compound, symmetry, functional, "E_mix (ref. MoMn2Pt and WMn2Pt, both P4/mmm) [meV/atom]", Poisson's ratio (Voigt–Reuss–Hill average), longitudinal acoustic velocity (polycrystalline average) [km s⁻¹], polycrystalline transverse sound velocity [km s⁻¹], ΘD (elastic) [K]
Mo2WMn6Pt3, C2/m, DFT-PBEsol, -0.023, 0.269, 5.830, 3.279, 463.4
MoW2Mn6Pt3, C2/m, DFT-PBEsol, 0.004, 0.270, 5.715, 3.208, 453.2